Calculated properties

WPt2Co (#40) | SevenNet-0 (machine-learned potential) | bulk modulus K: 253 GPa
RbNdS2 (R-3m) | DFT-PBEsol | maximum spin magnetic moment on a single atom: 2.893 μ_B
VMoNi4 (#47), 1/1 superlattice | DFT-HSE06 | Debye temperature derived from elastic moduli: 478.4 K
ordered Fe3Si0.5Ge0.5 (#115), 2/2 superlattice | DFT-HSE06 (remark: doubtful) | formation energy per atom: -0.2 eV per atom